Calculated properties

At the PBEsol level, O_{i} (q = 0) in Mg14 Sb1 Si1 (P-6m2) (32-atom cell) shows a density of states N(E) averaged over approximately EF ± 0.4 eV of 0.351 states/eV per atom.